First-principles data

| formula | symmetry | theory | remark | energy of formation [eV per atom] | experiment |
|---|---|---|---|---|---|
| trigonal CdHgSeTe | P3m1, No. 156 | GGA-PBEsol | - | -0.30 | - |
| monoclinic scandium(III) sulfide | P2_1/m, No. 11 | DFT-LDA | doubtful: it includes the strain energy of another functional's geometry | -2.02 | Sc2S3 (Fddd): formation enthalpy = -1171.5 kJ/mol (298 K) |